At the revTPSS level, monoclinic BaAg$_2$GeSe$_3$S (space group Cm) (remark: doubtful: it includes the strain energy of another functional's geometry) shows a formation energy referenced to the I-42m phases of BaAg$_2$GeS$_4$ and BaAg$_2$GeSe$_4$ of 3.908 meV/atom.